First-principles data

Q: What does r²SCAN+rVV10//rev-vdW-DF2 give for the reaction Ru(EtCp)2* → Ru(cyclo[C(CHCH3)CHCHCHCH])(EtCp)* + H* on Ru(0001) precovered with 1.3 (EtCp) per nm² (slab cell with a surface area of 1.59 nm²) (remark: the same calculation in rev-vdW-DF2 missed its lab check on clean surfaces' barriers)?
A: The activation energy from the adsorbed reactant is 0.51 eV and the change in transition-state energy from the clean surface, with both energies relative to the gas is 0.54 eV.

Q: What does LAK on r²SCAN geometries give for an O atom (bonded to 3 In at 2.08 to 2.13 Å) in am-InGaZnO<sub>4</sub> (non-defective cell, melt-quench realization 6) (remark: such values missed their lab check; a learned potential made the glass)?
A: The ¹⁷O quadrupolar coupling constant C_Q is 4.89 MHz.

Q: What does optB88-vdW//r²SCAN+rVV10 give for the reaction [C2H5O]* + MoCl5 → Cl* + [C2H5O]MoCl4 at a full inhibitor layer of ethanol (bound by EtOH + OH* → C2H5O* + H2O; 5.4 per nm²) on OH-terminated amorphous Al<sub>2</sub>O<sub>3</sub> (7.2 OH nm⁻²) (in-plane cell area 1.11 nm²) (remark: not checked against measurements; one patch of a glass that a learned potential made; the slab has a lower form)?
A: The overall energy change of reaction from isolated reactants to isolated products is -0.33 eV.

Task: estimate the PBEsol result for silicon [Fd-3m, #227] (pure shear stress on the (001) plane in the [110] direction) (remark: the same calculation in r2SCAN missed its lab check).
Answer: ideal shear strength (ISS) taken as the first peak in true stress 12.9 GPa